Computed values

hexagonal NW<sub>2</sub> (#194) / r²SCAN / ε′(633 nm): 4.7 / optical dielectric constant (imaginary part, 633 nm): 20
BaCu2Ge2 (P4/nmm) / r²SCAN / ε′(633 nm): -6.1 / optical dielectric constant (imaginary part, 633 nm): 9.6
HfTiSn (P63/mmc) / r²SCAN / ε′(633 nm): 1.8 / optical dielectric constant (imaginary part, 633 nm): 16
orthorhombic As<sub>2</sub>BaInK<sub>2</sub> (#26) / r2SCAN+rVV10 / ε′(633 nm): 8.3 / optical dielectric constant (imaginary part, 633 nm): 5.8
tetragonal Ga<sub>2</sub>IrSrZn (#123) / r²SCAN / ε′(633 nm): 13 / optical dielectric constant (imaginary part, 633 nm): 10
ScRu2Ga2 (P4/mbm) / r²SCAN / ε′(633 nm): -1.3 / optical dielectric constant (imaginary part, 633 nm): 25
tetragonal InSn<sub>2</sub>Y (#139) / r²SCAN / ε′(633 nm): -16 / optical dielectric constant (imaginary part, 633 nm): 42
La2AgZn4In3 (P-4m2) / r²SCAN / ε′(633 nm): -2.5 / optical dielectric constant (imaginary part, 633 nm): 22
YMnC2 (Amm2) / r²SCAN / ε′(633 nm): 10 / optical dielectric constant (imaginary part, 633 nm): 14
orthorhombic Cu<sub>6</sub>MgZn<sub>5</sub> (#65) / r²SCAN / ε′(633 nm): -14 / optical dielectric constant (imaginary part, 633 nm): 2.0
rhombohedral NiRu<sub>2</sub>Sc<sub>4</sub> (#166) / r²SCAN / ε′(633 nm): -1.8 / optical dielectric constant (imaginary part, 633 nm): 15
VFePd2 (P4/mmm) / r²SCAN / ε′(633 nm): -1.4 / optical dielectric constant (imaginary part, 633 nm): 38
Sr3Y3ScS8 (R-3m) / r²SCAN / ε′(633 nm): 2.6 / optical dielectric constant (imaginary part, 633 nm): 0.61
orthorhombic BaCu<sub>2</sub>Ge (#59) / r²SCAN / ε′(633 nm): 0.09 / optical dielectric constant (imaginary part, 633 nm): 18
CaPt4In6 (I-42m) / r²SCAN / ε′(633 nm): 15 / optical dielectric constant (imaginary part, 633 nm): 17
Ni₂PrSb₂ (I4/mmm) / r²SCAN / ε′(633 nm): -0.53 / optical dielectric constant (imaginary part, 633 nm): 16
cubic Be<sub>22</sub>W (#227) / r²SCAN / ε′(633 nm): 3.4 / optical dielectric constant (imaginary part, 633 nm): 31
tetragonal CuPd<sub>2</sub>Zn<sub>3</sub> (#123) / r²SCAN / ε′(633 nm): -13 / optical dielectric constant (imaginary part, 633 nm): 7.4
hexagonal BrRh<sub>2</sub>Sr<sub>2</sub> (#194) / r2SCAN+rVV10 / ε′(633 nm): 5.3 / optical dielectric constant (imaginary part, 633 nm): 9.7
orthorhombic La<sub>6</sub>RuZn<sub>2</sub> (#38) / r²SCAN / ε′(633 nm): -9.7 / optical dielectric constant (imaginary part, 633 nm): 20
orthorhombic Ca<sub>2</sub>LaPt<sub>3</sub> (#65) / r²SCAN / ε′(633 nm): -5.9 / optical dielectric constant (imaginary part, 633 nm): 20
orthorhombic Au<sub>4</sub>Ba<sub>3</sub> (#71) / r²SCAN / ε′(633 nm): -3.2 / optical dielectric constant (imaginary part, 633 nm): 10
cubic BFe<sub>2</sub>Rh<sub>6</sub> (#225) / r²SCAN / ε′(633 nm): -18 / optical dielectric constant (imaginary part, 633 nm): 42
orthorhombic CuVZn (#67) / r²SCAN / ε′(633 nm): -2.4 / optical dielectric constant (imaginary part, 633 nm): 27
rhombohedral BrHPaSe (#160) / r2SCAN+rVV10 / ε′(633 nm): 6.8 / optical dielectric constant (imaginary part, 633 nm): 0.14
hexagonal Ge<sub>2</sub>Sn<sub>4</sub>V<sub>6</sub>Y (#191) / r²SCAN / ε′(633 nm): 7.5 / optical dielectric constant (imaginary part, 633 nm): 21
orthorhombic Cu<sub>3</sub>Pd<sub>5</sub> (#65) / r²SCAN / ε′(633 nm): -12 / optical dielectric constant (imaginary part, 633 nm): 18
orthorhombic GeN<sub>2</sub>Ti<sub>4</sub> (#63) / r²SCAN / ε′(633 nm): -2.1 / optical dielectric constant (imaginary part, 633 nm): 19
cubic CaRh<sub>4</sub>Y (#216) / r²SCAN / ε′(633 nm): -17 / optical dielectric constant (imaginary part, 633 nm): 20
hexagonal B<sub>2</sub>Os<sub>3</sub>Pu (#191) / r²SCAN / ε′(633 nm): -2.4 / optical dielectric constant (imaginary part, 633 nm): 17
tetragonal AuMnZn<sub>2</sub> (#139) / r²SCAN / ε′(633 nm): -6.1 / optical dielectric constant (imaginary part, 633 nm): 13
tetragonal Al<sub>3</sub>AuPd<sub>2</sub> (#123) / r²SCAN / ε′(633 nm): -2.1 / optical dielectric constant (imaginary part, 633 nm): 14